Simulation summary

Task: estimate the PBEsol result for CrAuSe₄ (P2/m).
Answer: bulk modulus B 43 GPa

Task: estimate the PBEsol result for PbAg₂S₂ (P3̄m1).
Answer: bulk modulus B 71 GPa

Q: What does AM05 give for NbCoSi (F4̄3m)?
A: The bulk modulus B is 209 GPa.

Q: What does PBEsol give for W2MoB2 (P4/mbm)?
A: The bulk modulus B is 341 GPa.